First-principles data

crystal  space group  system  theory  remark  result
AlN  -  Gd<sub>Al</sub>, neutral, 1e20 defects/cm³  PBEsol (partly with r2SCAN force constants) + T-matrix and Boltzmann transport  the same calculation in r2SCAN missed its lab check  mean phonon-defect scattering rate (2 THz) 17 ns⁻¹; mean phonon-defect scattering rate (3 THz) 750 ns⁻¹; mean phonon-defect scattering rate (4 THz) 140 ns⁻¹; mean phonon-defect scattering rate (6 THz) 80 ns⁻¹; mean phonon-defect scattering rate (8 THz) 100 ns⁻¹; mean phonon-defect scattering rate (12 THz) 76 ns⁻¹
bare monoclinic ZrO2(-111)  -  C atom (bonded to 3 H and C) of intact adsorbed acetic acid, coverage 0.75 per nm²  r2SCAN ΔSCF on r2SCAN+rVV10 geometries  its lab check passed, but had no case like this; at best metastable, as a reacted form is lower  core-level C 1s binding energy (from the vacuum level of the adsorbate-free surface, calibrated to one measured line) 290.24 eV
SH⁻ + P(SH)<sub>2</sub> fragmentation channel in DEA to gaseous P(SH)<sub>3</sub>  -  -  CCSD(T)//ωB97X-D3(BJ)  not checked against measurements  thermochemical threshold energy at 0 K 0.31 eV
gas-phase dissociative ionization e⁻ + RuCpMe → RuMe + Cp⁺ + 2 e⁻  -  -  PBE0-D3(BJ)//ωB97X-D3(BJ)  not checked against measurements  thermochemical threshold energy at 0 K 11.97 eV
amorphous InGaZnO4 of low density (5.53 g/cm³)  -  Zn atom (bonded to 4 O; to 5 O without the defect; 2.98 Å from the defect) at interstitial H (charge -1; as H on metal; nearest metals Zn at 1.7 Å, In at 1.9 Å, Zn at 3.0 Å, Ga at 3.3 Å and Ga at 3.5 Å)  HSE06 on r2SCAN geometries  such values missed their lab check; a learned potential made the glass; usually not the lowest form at this charge; the sign means little, as η is near 1  quadrupole coupling C_Q of ⁶⁷Zn 19.3 MHz
hydroxyl-covered α-Al<sub>2</sub>O<sub>3</sub>(0001) surface bearing 15.3 bridging OH groups nm⁻²  -  reaction O-H* + SiMe2(NMe2)2 → O-SiMe2(NMe2)* + HNMe2 (first ligand exchange), 1.37 nm² cell  r2SCAN+rVV10  -  zero-point correction to the activation barrier (from the adsorbed state) -0.01 eV; zero-point correction to the transition-state energy (relative to the separated reactants) -0.01 eV; zero-point correction to the adsorption energy before reaction 0.00 eV; zero-point correction to the reaction energy (from the separated reactants to the separated products) 0.02 eV
diamond-cubic Ge  Fd-3m  vacancy of Ge next to interstitial O, at the measured lattice, charge -1, spin 1/2, about Cs symmetry, nucleus: Ge with 4 Ge at 2.46 to 2.55 Å, 5.55 Å from the atom with the most spin  HSE  probably depends on the cell's size; sensitive to the k-mesh; the isotropic part lacks core polarization  principal ⁷³Ge hyperfine value (smallest in size) -34.4 MHz; principal ⁷³Ge hyperfine value (middle in size) -35.3 MHz; principal ⁷³Ge hyperfine value (largest in size) -42.3 MHz
OH-terminated amorphous SiO<sub>2</sub> (4.1 OH nm⁻²)  -  etch step (*O)3SiCl + HF(g) → (*O)2SiClF + *OH (HF breaking the Si-O back bond), at the Si that starts bonded to O at 1.61, O at 1.63, O at 1.64 and Cl at 2.01 Å, whose 1.64 Å bond breaks, 1.45 nm² cell  RPBE//r2SCAN+rVV10  r2SCAN+rVV10 missed its lab check on barriers; one patch of a glass that a learned potential made; one site of one small amorphous model; the surface is metastable, as it has a lower form  activation barrier (from the adsorbed state) 1.46 eV; transition-state energy (relative to the separated reactants) 1.11 eV; reverse barrier 2.28 eV
Ti(N(CH3)2)2(HCl)N adsorbed on N/Ti-terminated TiN(100)  -  -  rev-vdW-DF2  some starts fell apart, so it may be short-lived  shortest bond from adsorbate Ti to surface N 1.93 Å; shortest bond from adsorbate Ti to surface Ti 2.85 Å; shortest bond from adsorbate N to surface Ti 2.23 Å; shortest bond from adsorbate N to surface N 1.43 Å; longest Ti-N bond length within the adsorbate 2.12 Å; C-N bond length within the adsorbate 1.47 Å
cubic CoSi  P2<sub>1</sub>3, no. 198  freestanding nanowire (growth direction [111], diameter 0.98 nm), 54 atoms per repeat, as Co27Si27  PBEsol on rescaled r2SCAN geometries  not checked against measurements; partly reconstructed from the ideal cut  excess energy over the bulk crystal (0 K) 0.760 eV/atom; excess energy per nominal surface area (0 K) 2.82 J/m²
decomposition of adsorbed Al(CH<sub>3</sub>)Br<sub>2</sub> to adsorbed AlBr<sub>2</sub> and adsorbed CH<sub>3</sub> on the Mo(110) surface  -  -  harmonic transition-state theory on RPBE//rev-vdW-DF2  a lower path, on which other bonds change too, may exist; only an estimate, as no saddle converged; a reactant or product has no intact minimum  log10 of the backward rate constant in s⁻¹ (300 °C, per site at unit coverages) -5.8
unsupported 16-cation-layer HfO<sub>2</sub> (110) slab cleaved from the monoclinic P21/c phase  -  bare  r2SCAN+rVV10  not checked against measurements; the k-mesh can miss a band edge  ionisation energy (mean of both faces) 6.08 eV; electron affinity (mean of both faces) 1.77 eV; computed band gap (counting any surface states) 4.31 eV
clean tungsten (110) surface  -  MoO2Cl2 adsorbed on a full inhibitor layer of acetic acid (bound by AcOH → C2H3O2* + ½ H2; 7.4 per nm²), 1.48 nm² cell  transition-state theory on optB88-vdW//r2SCAN+rVV10  not checked against measurements; the adsorbed precursor is ionized, so this holds only at about one per cell; with estimated vibrations  Arrhenius activation energy of molecular desorption (400 °C) 0.72 eV; log10 of the rate constant of molecular desorption in s⁻¹ (250 °C) 9.4; log10 of the rate constant of molecular desorption in s⁻¹ (400 °C) 11.0; log10 of the rate constant of molecular desorption in s⁻¹ (550 °C) 12.0
gaseous SiFCl3⁻  -  doublet, anion of: trichlorofluorosilane  ωB97X-D3(BJ)  -  Si-F distance 1.622 Å; shortest Si-Cl distance (center to ligand) 2.114 Å; longest Si-Cl distance (center to ligand) 2.250 Å; smallest Cl-Si-Cl angle 99 degrees; largest Cl-Si-Cl angle 158 degrees; smallest Cl-Si-F angle 94 degrees
aqueous half-reaction [MoCl(OH)3(H2O)2] + e⁻ ⇌ [MoCl(OH)3(H2O)2]⁻  -  -  r2SCAN-D4/SMD//B3LYP-D4 with no outer waters and a literature proton hydration energy  the same calculation in ωB97M-V/SMD missed its lab check; the method's mean absolute error on like measurements is 0.26 V; a structure keeps a stray imaginary mode  standard reduction potential vs SHE -1.22 V
bare Si(100), with buckled dimers (p(2×2))  -  one impact of a neutral 35 eV Ar atom, incident along the normal, on a line that passes 1.79 Å from Si at the top and 0.84 Å from Si 1.4 Å below the top, slab at 0 K  r2SCAN molecular dynamics  not checked against measurements; one trajectory, not a mean  kinetic energy of the reflected Ar 1.72 eV; share of its energy that the reflected Ar keeps 4.9 %; exit angle of the reflected Ar (from the normal) 37 degrees; scattering angle of the reflected Ar (from its incident direction) 143 degrees
gas-phase reaction TeH(NiPr2) → Te + HNiPr2  -  -  PBE0-D3(BJ)  not checked against measurements; the products need a change of spin  activation enthalpy at 298 K (one step) 127.2 kJ/mol; activation entropy at 298 K and 1 bar (one step) -5 J/(mol K)
interstitial oxygen in amorphous indium gallium oxide (In:Ga = 1:2)  -  at a site where it rests at charge 0 as a peroxide ion, with O bonded to Ga at 2.00 Å, In at 2.27 Å, and O bonded to Ga at 1.91 Å, Ga at 2.02 Å  r²SCAN  a learned potential made the glass; not checked against measurements, and a related check on crystals missed; the RPA puts such levels lower in energy; one site in one model  transition level below conduction band (0/-2) 1.09 eV
missing N atom near the interface of a Si<sub>4</sub>O<sub>5</sub>N<sub>2</sub> film on Si(001)  -  1.9 Å into the amorphous Si4O5N2 from interface 2, at a site bonded to 3 Si  HSE  one site in one model; the defect moves or rebonds away from this site; a lower state of another sort isn't counted; this method missed its lab check  effective correlation energy U (charge 0) -0.37 eV
F-atom loss on electron ionization of gaseous SiF<sub>3</sub>O (products: SiOF<sub>2</sub>⁺ + F + 2 e⁻)  -  -  B2GP-PLYP-D3(BJ)//ωB97X-D3(BJ)  not checked against measurements  thermochemical threshold energy at 0 K 15.76 eV
gas-phase reaction Sb(NiPr2)3 → Sb(NiPr2)2 + NiPr2  -  -  a collision-limit estimate on ωB97M-V//PBE0-D3(BJ)  not checked against measurements  log10 of an upper bound on the high-pressure rate constant in s⁻¹ (200 °C) -0.6; log10 of an upper bound on the high-pressure rate constant in s⁻¹ (300 °C) 3.3; log10 of an upper bound on the high-pressure rate constant in s⁻¹ (400 °C) 5.9
gaseous CCl3I  -  name: trichloroiodomethane  ωB97M-V//ωB97X-D3(BJ)  not checked against measurements; spin-contaminated  anion vertical detachment energy 2.82 eV
single Mo adatom on Cu(100) with Si in a quarter of its top layer  -  -  transition-state theory on RPBE with r2SCAN+rVV10's prefactor  not checked against measurements; the adatom is metastable, as it's lower once it enters or rearranges the surface; functionals disagree on its spin; the added element's arrangement is assumed  rate per path of hopping in the easiest direction (25 °C) 0.00016 s⁻¹; rate per path of hopping in the easiest direction (100 °C) 0.32 s⁻¹; rate per path of hopping in the easiest direction (250 °C) 1800 s⁻¹; rate per path of hopping in the easiest direction (400 °C) 220000 s⁻¹
O-site N dopant in amorphous InGaZnO (In/Ga/Zn = 4/1/1)  -  at an O site originally bonded to Zn at 2.02 Å, In at 2.16 Å, In at 2.16 Å, In at 2.39 Å  DD-PBE0  a learned potential made the glass; not checked against measurements, and a related check on crystals missed; a single hole may be bound too weakly; one site in one model  transition level below conduction band (+1/0) 1.10 eV; transition level below conduction band (0/-1) 0.91 eV; transition level above valence band (+1/0) 1.81 eV; transition level above valence band (0/-1) 2.00 eV
tetragonal WSi<sub>2</sub>  I4/mmm, no. 139  r2SCAN structure  HSE  -  ballistic conductance per area (across the (001) plane) 0.119 ×10¹⁵ S/m²; ballistic conductance per area (across the (100) plane) 0.120 ×10¹⁵ S/m²; ballistic conductance per area (across the (110) plane) 0.124 ×10¹⁵ S/m²; ballistic conductance per area (across the (101) plane) 0.134 ×10¹⁵ S/m²; ballistic conductance per area (across the (111) plane) 0.129 ×10¹⁵ S/m²
interstitial Cl in amorphous In-Ga-Zn oxide (In:Ga:Zn = 1:3:6)  -  charge -1, as a chloride ion, with Cl bonded to Ga at 2.49 Å, Zn at 2.53 Å, Zn at 2.70 Å  r²SCAN  a learned potential made the glass  highest harmonic wavenumber of the defect's atoms, with the host held 248 cm-1; Bader charge of that Cl -0.69 e
porous organosilicate glass (SiCOH) with two methyl groups to three Si (modelled as Si27C18O45H54)  -  one NH3 molecule  r2SCAN+rVV10  not checked against measurements; the glass is a bond-switching model  solution energy at the lowest site (from the free gas, negative if bound, median over 5 cells) -0.38 eV; solution energy at the lowest site with zero-point energy (from the free gas, negative if bound, median over 5 cells) -0.33 eV
γ-TiAl(110) (Al termination) with an AlF adlayer  -  1.37 nm² cell  rev-vdW-DF2  -  work function (9.5 per nm²) 4.28 eV; mean Bader charge per adsorbate (9.5 per nm²) -0.16 e
the gas-phase ion-pair formation e⁻ + IrCp(C2H4)(CO) → Ir(C2H4)(CO)⁺ + Cp⁻ + e⁻  -  -  ωB97M-V//ωB97X-D3(BJ)  not checked against measurements  thermochemical threshold energy at 0 K 10.06 eV
Ir(211) with adsorbed CCCCC  -  -  rev-vdW-DF2  -  shortest bond from adsorbate C to surface Ir 1.99 Å; longest C-C bond length within the adsorbate 1.36 Å
the gas-phase reaction BiMe → Bi + Me  -  -  ωB97M(2)//PBE0-D3(BJ)  not checked against measurements  bond dissociation enthalpy at 298 K 169.8 kJ/mol
adsorbate-free Al(111)  -  surface Al atom (bonded to 6 Al, and to C of the adsorbate; 0.6 Å above the adsorbate-free surface's top heavy atom) beside reacted ZnEt2 (split into C2H5Zn (on Al) and C2H5 (on Al)), coverage 0.91 per nm²  PBEsol ΔSCF on r2SCAN+rVV10 geometries  its lab check passed, but had no case like this; other products may be lower  core-level Al 2p3/2 binding energy (from the Fermi level, calibrated to one measured line) 72.57 eV; core-level Al 2p3/2 binding-energy shift (relative to the substrate's own line) -0.07 eV